Si30C10O55H30 supercell representing OSG (SiCOH) with 1 terminal methyl per 3 Si, reaction Si-CH3 + CH3OH → Si-OCH3 + CH4 of one molecule with one Si-CH3 bond, at one 1.83 Å bond picked as typical, with the attacked Si bonded to O at 1.61, O at 1.62, O at 1.64 and C at 1.83 Å, and the leaving C to 3 H and 1 Si at angles of 110°, 111° and 112° to the bond, at the transition state | r2SCAN+rVV10 (remark: the glass is a bond-switching model) | wavenumber of the imaginary mode with the remaining glass immobilised 1126 cm⁻¹ | d(Si–C) between the attacked and leaving atoms 2.19 angstrom | Si(attacked)–O(molecule) distance 1.75 angstrom | distance between the O of the molecule and the transferred H 1.12 angstrom | r(leaving C···transferred H) 1.49 angstrom
amorphous Al3O3N, reaction Al-N + NH3 → Al-NH2 + H-N of one molecule with one Al-N bond, at one 1.88 Å bond picked for a low transition state and for a low product, with the attacked Al bonded to 4 O and 1 N, and the leaving N to 4 Al at angles of 89°, 109° and 110° to the bond, at the transition state | r2SCAN+rVV10 (remark: a learned potential made the glass; other bonds change too; the attacked bond doesn't fully break) | wavenumber of the imaginary mode with the remaining glass immobilised 1210 cm⁻¹ | d(Al–N) between the attacked and leaving atoms 1.94 angstrom | Al(attacked)–N(molecule) distance 2.45 angstrom | distance between the N of the molecule and the transferred H 1.32 angstrom | r(leaving N···transferred H) 1.38 angstrom
a-GeS2, reaction S-S + H2 → S-H + H-S of one molecule with one S-S bond, at one 2.06 Å bond picked for a low transition state, for a low product and as typical, with the attacked S bonded to 1 S and 1 Ge, and the leaving S to 1 S and 1 Ge at an angle of 101° to the bond, at the transition state | r2SCAN+rVV10 (remark: a learned potential made the glass; other bonds change too) | wavenumber of the imaginary mode with the remaining glass immobilised 521 cm⁻¹ | S(attacked)–S(leaving) distance 3.15 angstrom | S–H distance (attacked atom to the molecule's attacking atom) 1.97 angstrom | internuclear distance r between the attacking and transferred H atoms of the molecule 0.85 angstrom | r(leaving S···transferred H) 1.95 angstrom
amorphous GeSe2, reaction Ge-Se + HF → Ge-F + H-Se of one molecule with one Ge-Se bond, at one 2.38 Å bond picked as typical, with the attacked Ge bonded to 4 Se, and the leaving Se to 2 Ge at an angle of 80° to the bond, at the transition state | r2SCAN+rVV10 (remark: a learned potential made the glass) | wavenumber of the imaginary mode with the remaining glass immobilised 449 cm⁻¹ | d(Ge–Se) between the attacked and leaving atoms 2.89 angstrom | Ge(attacked)–F(molecule) distance 2.02 angstrom | distance between the F of the molecule and the transferred H 1.17 angstrom | r(leaving Se···transferred H) 1.72 angstrom
a-GeSe, reaction Ge-Se + H2O → Ge-OH + H-Se of one molecule with one Ge-Se bond, at one 2.37 Å bond picked as typical, with the attacked Ge bonded to 2 Se and 2 Ge, and the leaving Se to 2 Ge at an angle of 107° to the bond, at the transition state | r2SCAN+rVV10 (remark: a learned potential made the glass; the highest of 2 saddles) | wavenumber of the imaginary mode with the remaining glass immobilised 35 cm⁻¹ | d(Ge–Se) between the attacked and leaving atoms 2.96 angstrom | Ge(attacked)–O(molecule) distance 2.01 angstrom | distance between the O of the molecule and the transferred H 1.04 angstrom | r(leaving Se···transferred H) 1.97 angstrom
a-As2Se3, reaction Se-Se + H2O → Se-OH + H-Se of one molecule with one Se-Se bond, at one 2.37 Å bond picked as typical, with the attacked Se bonded to 1 Se and 1 As, and the leaving Se to 1 Se and 1 As at an angle of 101° to the bond, at the transition state | r2SCAN+rVV10 (remark: a learned potential made the glass) | wavenumber of the imaginary mode with the remaining glass immobilised 526 cm⁻¹ | Se(attacked)–Se(leaving) distance 3.38 angstrom | Se(attacked)–O(molecule) distance 1.95 angstrom | distance between the O of the molecule and the transferred H 1.36 angstrom | r(leaving Se···transferred H) 1.64 angstrom
amorphous Si2N2O, reaction Si-O + H2S → Si-SH + H-O of one molecule with one Si-O bond, at one 1.63 Å bond picked for a low transition state and for a low product, with the attacked Si bonded to 3 O and 1 N, and the leaving O to 2 Si at an angle of 120° to the bond, at the transition state | r2SCAN+rVV10 (remark: a learned potential made the glass; the attacked bond doesn't fully break) | wavenumber of the imaginary mode with the remaining glass immobilised 907 cm⁻¹ | d(Si–O) between the attacked and leaving atoms 1.81 angstrom | Si(attacked)–S(molecule) distance 2.37 angstrom | distance between the S of the molecule and the transferred H 1.53 angstrom | r(leaving O···transferred H) 1.30 angstrom
a-SiC:H with 42 at.% H (modeled as Si40C44H60), reaction Si-CH3 + CH3OH → Si-OCH3 + CH4 of one molecule with one Si-CH3 bond, representative Si–C bond of 1.86 Å, attacked Si 4-coordinated by C, leaving C bonded to 3 H and 1 Si at 107°, 113° and 114° to the bond, transition state | r2SCAN+rVV10 (remark: the glass is a bond-switching model) | wavenumber of the imaginary mode with the remaining glass immobilised 947 cm⁻¹ | d(Si–C) between the attacked and leaving atoms 2.31 angstrom | Si(attacked)–O(molecule) distance 1.96 angstrom | distance between the O of the molecule and the transferred H 1.11 angstrom | r(leaving C···transferred H) 1.47 angstrom